First-principles data

Q: What does PBEsol on r²SCAN+rVV10 geometries give for a freestanding HfO2 membrane with (100) faces and 6 cation layers, derived from the polar oIII polymorph (Pca2_1) (polar axis c, 1×2 cell, bare, doped with 1 Ba for Hf and 1 O vacancy per 51 Å² cell, dopants in the second cation layer) (remark: not checked against measurements; includes a lasting rearrangement of the host)?
A: The doping energy per Ba atom, rock-salt BaO source and m-HfO2 sink is 0.670 eV per Ba and the E_vac offset change vs. undoped film (dopant-side face − far face) is -0.13 eV.

Task: estimate the r²SCAN on r²SCAN+rVV10 geometries result for an isolated slab with 6 metal-atom layers built from bulk P21/c ZrO2 in the (-111) orientation (bare, doped with 1 Ba for Zr and 1 O vacancy per 44 Å² cell, dopants in the middle layers) (remark: not checked against measurements).
Answer: doping energy per Ba atom, rock-salt BaO source and m-ZrO2 sink 1.803 eV per Ba and absolute change in vacuum-level offset upon doping 0.25 eV